First-principles data

compound	space group	theory	V/N [A^3/atom]
Bi3InSSeTe4	Cm	LDA	30
GaAuZr	P-6m2	r²SCAN	19